Calculated properties

Formula & Space group & Case & Functional & Remark & Defect formation energy at the valence band maximum (q = +1) [eV] \\
\hline
rhombohedral Bi2Se3 & R-3m & interstitial As, with the pure elements as reservoirs & hybrid DFT (HSE06) & a lower state may be missing; the guest may have taken a host atom's site; not checked against measurements & 1.42 \\